First-principles data

compound; symmetry; system; theory; result
Zr4IrGa; No. 97; neutral vacancy on the zirconium sublattice (V_Zr), 24-atom cell; rev-vdW-DF2; N(E) within ~0.4 eV of E_F 1.092 states/eV per atom
Cd2HgS2Te; No. 119; (100) surface plane, 4.3 Å film; HSE06; calculated minimum vertical band gap 1.982 eV